Simulation summary

DFT (PBEsol) predicts that RuCo2PtAl4 in Cmmm has a formation enthalpy of -0.76 eV per atom. SevenNet-0 (machine-learned potential) gives trigonal CrMoW2N4 in P3m1 a formation enthalpy of -0.39 eV per atom.